Simulation summary

Task: estimate the r2SCAN result for Zr6P5 [C2/m].
Answer: 4d-projected local density of states at the Fermi level per eV per zirconium atom 0.77 and 3p-projected local density of states at the Fermi level per eV per phosphorus atom 0.073

Task: estimate the r2SCAN result for monoclinic AgSb2S4 [C2/c].
Answer: 4d-projected local density of states at the Fermi level per eV per silver atom 0.12, 5s-projected local density of states at the Fermi level per eV per antimony atom 0.24, 5p-projected local density of states at the Fermi level per eV per antimony atom 0.024 and 3p-projected local density of states at the Fermi level per eV per sulfur atom 0.42

Task: estimate the r2SCAN result for PtCu14Au [Amm2].
Answer: 5d-projected local density of states at the Fermi level per eV per platinum atom 0.27, 3d-projected local density of states at the Fermi level per eV per copper atom 0.10 and 5d-projected local density of states at the Fermi level per eV per gold atom 0.097

Task: estimate the r2SCAN result for LaPd2Ga [Pnma].
Answer: 5d-projected local density of states at the Fermi level per eV per lanthanum atom 0.53, 4f-projected local density of states at the Fermi level per eV per lanthanum atom 0.073, 4d-projected local density of states at the Fermi level per eV per palladium atom 0.17, 4s-projected local density of states at the Fermi level per eV per gallium atom 0.050 and 4p-projected local density of states at the Fermi level per eV per gallium atom 0.62

Q: What does r2SCAN give for orthorhombic InZr3Hf2 [Pmc2_1]?
A: The 5d-projected local density of states at the Fermi level per eV per hafnium atom is 0.96, the 4d-projected local density of states at the Fermi level per eV per zirconium atom is 0.95, the 5s-projected local density of states at the Fermi level per eV per indium atom is 0.024 and the 5p-projected local density of states at the Fermi level per eV per indium atom is 0.25.

Task: estimate the r2SCAN result for tetragonal Ru2GdSi2 [I4/mmm].
Answer: 5d-projected local density of states at the Fermi level per eV per gadolinium atom 0.58, 4f-projected local density of states at the Fermi level per eV per gadolinium atom 0.028, 4d-projected local density of states at the Fermi level per eV per ruthenium atom 0.52 and 3p-projected local density of states at the Fermi level per eV per silicon atom 0.19

Task: estimate the r2SCAN result for orthorhombic Al3AgLa [Cmcm].
Answer: 5d-projected local density of states at the Fermi level per eV per lanthanum atom 0.71, 4f-projected local density of states at the Fermi level per eV per lanthanum atom 0.065, 4d-projected local density of states at the Fermi level per eV per silver atom 0.047 and 3p-projected local density of states at the Fermi level per eV per aluminum atom 0.23

Q: What does r2SCAN give for ZrRu2Si2 [I4/mmm]?
A: The 4d-projected local density of states at the Fermi level per eV per zirconium atom is 0.47, the 4d-projected local density of states at the Fermi level per eV per ruthenium atom is 0.37 and the 3p-projected local density of states at the Fermi level per eV per silicon atom is 0.10.

Q: What does r2SCAN give for orthorhombic ZrUS3 [Pnma]?
A: The 6d-projected local density of states at the Fermi level per eV per uranium atom is 0.17, the 5f-projected local density of states at the Fermi level per eV per uranium atom is 0.88, the 4d-projected local density of states at the Fermi level per eV per zirconium atom is 0.61 and the 3p-projected local density of states at the Fermi level per eV per sulfur atom is 0.045.

Q: What does r2SCAN give for cubic FeSb3 [Im-3]?
A: The 3d-projected local density of states at the Fermi level per eV per iron atom is 0.41, the 5s-projected local density of states at the Fermi level per eV per antimony atom is 0.005 and the 5p-projected local density of states at the Fermi level per eV per antimony atom is 0.069.

Q: What does r2SCAN give for tetragonal Zn2Ni5Si [I4/mmm]?
A: The 3d-projected local density of states at the Fermi level per eV per nickel atom is 0.59, the 3d-projected local density of states at the Fermi level per eV per zinc atom is 0.014 and the 3p-projected local density of states at the Fermi level per eV per silicon atom is 0.27.

Q: What does r2SCAN give for orthorhombic PdRhP [Pnma]?
A: The 4d-projected local density of states at the Fermi level per eV per rhodium atom is 0.22, the 4d-projected local density of states at the Fermi level per eV per palladium atom is 0.11 and the 3p-projected local density of states at the Fermi level per eV per phosphorus atom is 0.14.

Task: estimate the r2SCAN result for tetragonal GaY5Si2 [I4/mcm].
Answer: 4d-projected local density of states at the Fermi level per eV per yttrium atom 0.70, 4s-projected local density of states at the Fermi level per eV per gallium atom 0.008, 4p-projected local density of states at the Fermi level per eV per gallium atom 0.13 and 3p-projected local density of states at the Fermi level per eV per silicon atom 0.11

Task: estimate the r2SCAN result for cubic Cu7As [Fm-3m].
Answer: 3d-projected local density of states at the Fermi level per eV per copper atom 0.086, 4s-projected local density of states at the Fermi level per eV per arsenic atom 0.11 and 4p-projected local density of states at the Fermi level per eV per arsenic atom 0.35

Q: What does r2SCAN give for La2Pd2Cu [C2/m]?
A: The 5d-projected local density of states at the Fermi level per eV per lanthanum atom is 0.90, the 4f-projected local density of states at the Fermi level per eV per lanthanum atom is 0.075, the 4d-projected local density of states at the Fermi level per eV per palladium atom is 0.14 and the 3d-projected local density of states at the Fermi level per eV per copper atom is 0.080.

Q: What does r2SCAN give for tetragonal Rh2TiHf3 [P4/mmm]?
A: The 5d-projected local density of states at the Fermi level per eV per hafnium atom is 0.58, the 3d-projected local density of states at the Fermi level per eV per titanium atom is 0.52 and the 4d-projected local density of states at the Fermi level per eV per rhodium atom is 0.36.